Simulation summary

LDA predicts that Na4In2PSb (space group Amm2) has a computed bandgap of 0.00 eV.